Simulation summary

cubic perovskite barium ruthenate [Pm-3m], T = 300 K; r2SCAN; frequency at 50% cumulative lattice thermal conductivity for 100 nm grains: 151 cm-1; frequency at 90% cumulative lattice thermal conductivity for 100 nm grains: 298 cm-1
NbAgCs2S4 [Fddd], hole transport; HSE06 with spin–orbit coupling; thermoelectric power at 900 K and a carrier density of 1e+18 cm⁻³: 785 uV/K; thermoelectric power at 900 K and a carrier density of 1e+19 cm⁻³: 587 uV/K; thermoelectric power at 900 K and a carrier density of 1e+20 cm⁻³: 389 uV/K; thermoelectric power at 900 K and a carrier density of 1e+21 cm⁻³: 192 uV/K
NiSn(BO3)2 [R-3]; r²SCAN+U; V/N: 9.5 A^3/atom
Ba3Te2Se [P-3m1]; r²SCAN+rVV10; square root of the per-axis mean-square displacement (MSD) of Ba at 0 K: 0.041 angstrom; square root of the per-axis mean-square displacement (MSD) of Te at 0 K: 0.042 angstrom; square root of the per-axis mean-square displacement (MSD) of Se at 0 K: 0.048 angstrom
rocksalt scandium bismuthide [Fm-3m]; r2SCAN; room-temperature resistivity: 20.0 uOhm cm
monoclinic bismuth titanate, T = 300 K; r2SCAN; 50% thermal conductivity accumulation frequency: 52 cm-1; 90% thermal conductivity accumulation frequency: 423 cm-1
TaMgLaBaO6 [F-43m]; HSE06; clamped-ion dielectric permittivity ε(∞): 4.24; refractive index (RI): 2.06; birefringence Δn: 0.000; sub-gap reflectivity R: 0.120; αe: 16.2 Å³ per formula unit
MnCa5S6 [C2/m]; r2SCAN; Ca-projected mean phonon frequency: 191 cm-1; Mn-projected mean phonon frequency: 101 cm-1; S-projected mean phonon frequency: 215 cm-1